Simulation summary

Crystal; Symmetry; System; Functional; Density of states within about 0.2 eV of the Fermi energy [states/eV per atom]
monoclinic Ag4Zn; C2/m; -; HSE; 0.237
orthorhombic ScPtAl; Pnma; (001) slab, 3.8-Å-thick slab; r²SCAN; 0.678